Calculated properties

monoclinic hafnium(IV) oxide, Ti replacing Hf adjacent to Sr replacing Hf, charge -1, spin 1/2, about C1 symmetry, nucleus: Hf with 7 O at 2.04 to 2.21 Å, 2.16 Å from the atom with the most spin; DD-PBE0 on HSE06 geometries (remark: this charge is never the stable one; the isotropic part lacks core polarization); ¹⁷⁷Hf isotropic hyperfine parameter a_iso: -10.7 MHz; ¹⁷⁷Hf anisotropic hyperfine parameter b (A∥ = a + 2b): -0.56 MHz